Computed values

EAM (force field) predicts that Al5CoTaTi3 in P4mm, No. 99 (remark: doubtful: it relaxed to a cell whose proportions differ from the given one's by over 8%) has a single-crystal elastic constant C11 of 178.7 GPa, a single-crystal elastic constant C12 of 39.50 GPa, a single-crystal elastic constant C13 of 65.64 GPa, a single-crystal elastic constant C33 of 91.11 GPa and a single-crystal elastic constant C44 of 32.75 GPa. PET-MAD-S 1.6 (machine-learned potential) gives Hg2MgSSe2 in P-3m1, No. 164 (lattice parameters set to Cd2MgSSe2 values) a single-crystal elastic constant C11 of 107.1 GPa, a single-crystal elastic constant C12 of 60.56 GPa, a single-crystal elastic constant C13 of 58.77 GPa, a single-crystal elastic constant C33 of 112.2 GPa and a single-crystal elastic constant C44 of -3.02 GPa. SevenNet-0 (machine-learned potential) gives Al8Co in I4/mmm, No. 139 a single-crystal elastic constant C11 of 81.34 GPa, a single-crystal elastic constant C12 of 90.71 GPa, a single-crystal elastic constant C13 of 65.71 GPa, a single-crystal elastic constant C33 of 117.9 GPa and a single-crystal elastic constant C44 of 5.94 GPa. SevenNet-0 (machine-learned potential) gives Cu6Se in R-3m, No. 166 (remark: doubtful: it relaxed to a cell whose proportions differ from the given one's by over 8%) a single-crystal elastic constant C11 of 154.2 GPa, a single-crystal elastic constant C12 of 106.0 GPa, a single-crystal elastic constant C13 of 75.11 GPa, a single-crystal elastic constant C33 of 104.1 GPa and a single-crystal elastic constant C44 of 3.95 GPa. MACE-MPA-0 (machine-learned potential) gives O2PbV in R-3m, No. 166 a single-crystal elastic constant C11 of 193.2 GPa, a single-crystal elastic constant C12 of 152.8 GPa, a single-crystal elastic constant C13 of 8.04 GPa, a single-crystal elastic constant C33 of 149.8 GPa and a single-crystal elastic constant C44 of -8.42 GPa. SevenNet-0 (machine-learned potential) gives AgAuCl6 in P312, No. 149 a single-crystal elastic constant C11 of 17.26 GPa, a single-crystal elastic constant C12 of 16.76 GPa, a single-crystal elastic constant C13 of 13.27 GPa, a single-crystal elastic constant C33 of 35.31 GPa and a single-crystal elastic constant C44 of 5.06 GPa. SevenNet-0 (machine-learned potential) predicts that O3RuV in R-3, No. 148 has a single-crystal elastic constant C11 of 187.1 GPa, a single-crystal elastic constant C12 of 198.1 GPa, a single-crystal elastic constant C13 of 181.1 GPa, a single-crystal elastic constant C33 of 250.4 GPa and a single-crystal elastic constant C44 of 36.50 GPa. PET-MAD-S 1.6 (machine-learned potential) gives CdSnTe4Zn2 in I-4, No. 82 a single-crystal elastic constant C11 of 49.55 GPa, a single-crystal elastic constant C12 of 34.69 GPa, a single-crystal elastic constant C13 of 33.52 GPa, a single-crystal elastic constant C33 of 40.17 GPa and a single-crystal elastic constant C44 of -3.90 GPa. MACE-MPA-0 (machine-learned potential) gives U3Si2Ge2 in I4/mmm a single-crystal elastic constant C11 of 132.7 GPa, a single-crystal elastic constant C12 of 93.01 GPa, a single-crystal elastic constant C13 of 37.36 GPa, a single-crystal elastic constant C33 of 181.8 GPa and a single-crystal elastic constant C44 of -12.16 GPa. LDA predicts that CClN in I4mm has a single-crystal elastic constant C11 of 7.31 GPa, a single-crystal elastic constant C12 of 8.41 GPa, a single-crystal elastic constant C13 of 2.24 GPa, a single-crystal elastic constant C33 of 87.61 GPa and a single-crystal elastic constant C44 of -1.89 GPa. vdW-DF-cx predicts that Cl4Si in I-43m, No. 217 has a single-crystal elastic constant C11 of 2.76 GPa, a single-crystal elastic constant C12 of 3.84 GPa and a single-crystal elastic constant C44 of 4.07 GPa. r2SCAN gives CaSn2Bi2 in P63/mmc (remark: doubtful: the cell is unstable against strain in DFT) a single-crystal elastic constant C11 of 48.71 GPa, a single-crystal elastic constant C12 of 20.38 GPa, a single-crystal elastic constant C13 of 16.79 GPa, a single-crystal elastic constant C33 of 25.75 GPa and a single-crystal elastic constant C44 of -10.52 GPa. MACE-MPA-0 (machine-learned potential) gives AlHfPdPt in F-43m, No. 216 a single-crystal elastic constant C11 of 152.2 GPa, a single-crystal elastic constant C12 of 169.7 GPa and a single-crystal elastic constant C44 of 11.09 GPa. PET-OMat-S (machine-learned potential) predicts that ErO8Tl3V2 in P-3m1, No. 164 has a single-crystal elastic constant C11 of 104.3 GPa, a single-crystal elastic constant C12 of 37.20 GPa, a single-crystal elastic constant C13 of 23.87 GPa, a single-crystal elastic constant C33 of 59.52 GPa and a single-crystal elastic constant C44 of 1.31 GPa. PBEsol gives Cu3Ti in Pm-3m, No. 221 (remark: doubtful) a single-crystal elastic constant C11 of 160.6 GPa. N12 predicts that Cs4Na2SbP in P-6m2 has a single-crystal elastic constant C11 of 12.03 GPa, a single-crystal elastic constant C12 of 19.03 GPa, a single-crystal elastic constant C13 of 7.16 GPa, a single-crystal elastic constant C33 of 5.50 GPa and a single-crystal elastic constant C44 of 8.12 GPa.